DFT results

crystal  symmetry  case  theory  remark  migration barrier (in all three dimensions) [eV]  top of the highest hop in which the guest moves (above the lowest guest-vacancy pair) [eV]
tetragonal Ti2CN  I4_1/amd, tetragonal  Zn–vacancy pair moving on the Ti sublattice, an ordered alloy  optB86b-vdW on r2SCAN geometries  not checked against measurements; activation energies built on it missed their lab check  3.87  1.03